DFT results

Substitutional S on the C site (SC) (site 2 of 4) in MoNbZr6C8 (C2/m, No. 12) (sublattice concentration 1/24) was studied in DFT-r2SCAN, where its length of lattice vector a equals 5.710 Å, its unit-cell edge length b equals 3.297 Å and its average bond length at the dopant site (6 nearest neighbors) equals 2.519 Å. Within DFT-PBEsol, HgFr2F2Cl2 (I4/mmm, No. 139) is found to have a computed minimum direct band gap of 3.252 eV. Within DFT-HSE06, the (010) surface of Mg5SSe4 (Immm) (8.1 Å film) is found to have an electron affinity (EA) of 3.01 eV. Within r2SCAN+D3(BJ), the (0 1 0) ZnHgBe2Se4 surface (Cm, No. 8) (film thickness 9.7 Å) is found to have an ionization potential of 5.82 eV. W substituting for Ta (site 1 of 2) in Ta4SnC2As (P-6m2) (1 in 16) was studied in DFT-r2SCAN, where its length of lattice vector a equals 3.298 Å, its lattice parameter c equals 12.65 Å, its average bond length at the dopant site (3 nearest neighbors) equals 2.198 Å and its relative variation of the volume per atom equals -0.308 %. Within HSEsol, Ta3HfC4 (I4/mmm, No. 139) is found to have a density of electronic states g(E) within roughly 0.4 eV on either side of the Fermi level of 0.243 states/eV per atom. Within DFT-PBEsol, In2Pt4YCa (P-6m2, No. 187) is found to have a density of electronic states g(E) within roughly 0.2 eV on either side of the Fermi level of 0.435 states/eV per atom, a G_H of 40.21 GPa, an E_VRH of 108.6 GPa, a second-order elastic constant C11 of 185.2 GPa, a second-order elastic constant C12 of 118.2 GPa and a second-order elastic constant C13 of 82.12 GPa. The (010) surface of La4Br5Cl (C2/m) (6.0 Å film) was studied in WC (remark: doubtful: it includes the strain energy of another functional's geometry), where its surface energy per unit area equals 0.53 J/m2. Within MS0, a (10-10)-oriented slab of PbCuY (approx. thickness 8 Å, Au instead of the outermost Cu) (remark: doubtful) is found to have a density of electronic states g(E) within roughly 0.2 eV on either side of the Fermi level of 0.568 states/eV per atom. Within rev-vdW-DF2, Ti3In (Pm-3m) is found to have a density of electronic states g(E) within roughly 0.4 eV on either side of the Fermi level of 1.329 states/eV per atom. Within DFT-HSE06, AuGaY2 (Amm2, No. 38) is found to have a volume of 24.0 Å3/atom. A neutral Ba vacancy (VBa) (8-fold site) in Ti2Ba2O5 (P4/mmm, No. 123) (calculated in a cell of 36 atoms) was studied in HSE03, where its density of electronic states g(E) within roughly 0.4 eV on either side of the Fermi level equals 0.315 states/eV per atom. RuSc15N16 (Im-3m, No. 229) was studied in DFT (LDA) (remark: doubtful: the smearing may have much effect on the result), where its spin polarization near the Fermi level equals -9.48 % and its highest spin magnetic moment among all atomic sites equals 0.331 μB. Ag3Ca4Ge (R-3m, No. 166) was studied in DFT-r2SCAN, where its length of lattice vector a equals 5.153 Å and its lattice parameter c equals 25.62 Å. the (1 0 0) CuYbSb2 surface (P4/nmm, No. 129) (film thickness 12.9 Å) was studied in MACE-MPA-0 (machine-learned potential), where its surface energy per unit area equals 0.58 J/m2. A neutral Pt vacancy (site 3 of 3) in Sc2Pt8As (P4/mmm) (33-atom cell, from the pure elements) was studied in SevenNet-l3i5 (machine-learned potential), where its formation energy E_f equals 0.81 eV. Within DFT-r2SCAN, the (0 1 0) AlZr2Si2 surface (C2/c, No. 15) (film thickness 7.8 Å) (remark: doubtful: the k-mesh, or the interpolation on it, may be too coarse) is found to have an electron work function of 3.78 eV. Ga3Au4La2Sb (P-4m2, No. 115) was studied in DFT-r2SCAN, where its length of lattice vector a equals 4.458 Å and its lattice parameter c equals 11.02 Å. MgPb2SnSe2S2 (P21/m) was studied in PET-OMat-S (machine-learned potential), where its volume equals 25.8 Å3/atom. Within HSEsol, the (11-20) MoCo2Si3 surface (R3m, No. 160) (film thickness 3.8 Å) is found to have a computed energy band gap of 0.00 eV. A neutral Nb vacancy (VNb) in Al2NbTi (P4/mmm, No. 123) (32 atoms per supercell, pure elements as reference) was studied in SevenNet-0 (machine-learned potential), where its formation energy E_f equals 1.58 eV. the (1 1 0) SnPd5 surface (Cmme, No. 67) (film thickness 9.1 Å) was studied in r2SCAN+SOC, where its density of electronic states g(E) within roughly 0.2 eV on either side of the Fermi level equals 0.696 states/eV per atom. the (0 0 1) CuCd2P2O8 surface (P-1, No. 2) (film thickness 13.0 Å) was studied in DFT-HSE06, where its ionization potential equals 7.82 eV. Within HISS+SOC, the (1 0 0) BiCa4Te2Br surface (I4/mmm, No. 139) (film thickness 12.5 Å) is found to have a computed energy band gap of 1.81 eV. Within optB88-vdW, substitutional Ga on the B site (GaB) in CrTa2B2 (P4/mbm, No. 127) (sublattice concentration 1/12) is found to have a density of electronic states g(E) within roughly 0.4 eV on either side of the Fermi level of 0.307 states/eV per atom. the (1 1 1) L12 SnPt3 surface (film thickness 11.6 Å) was studied in DFT-r2SCAN, where its mean nearest-neighbour distance equals 2.801 Å, its separation of the film's two opposite outermost atomic planes equals 9.656 Å and its shortest interatomic distance equals 2.758 Å. Within WC, PtNiFe2 (P4/mmm, No. 123) is found to have a net magnetization of 1.59 μB/atom. A neutral C vacancy (Vac_C) (site 1 of 3) in monoclinic V6C5 (C2/m, No. 12) (33-atom simulation cell, C-rich chemical potentials) was studied in DFT (LDA) (remark: doubtful: it includes the strain energy of another functional's geometry), where its formation energy E_f equals 1.87 eV. Within vdW-DF-C09, ZnZrSc4 (P4/mmm, No. 123) is found to have a density of electronic states g(E) within roughly 0.2 eV on either side of the Fermi level of 1.315 states/eV per atom. A neutral interstitial He atom (He_i) in Rh7Ru5 (P2/m, No. 10) (calculated in a cell of 24 atoms) was studied in r2SCAN+rVV10, where its density of electronic states g(E) within roughly 0.4 eV on either side of the Fermi level equals 0.976 states/eV per atom. Within DFT (LDA), neutral antisite Mg on the La sublattice (MgLa) in CuLaMg4 (P-62m, No. 189) (54 atoms per supercell, pure elements as reference) (remark: doubtful: it includes the strain energy of another functional's geometry) is found to have a formation energy E_f of 1.21 eV. TiNb2HfO8 (Pm, No. 6) was studied in DFT-PBEsol, where its density of electronic states g(E) within roughly 0.4 eV on either side of the Fermi level equals 0.235 states/eV per atom.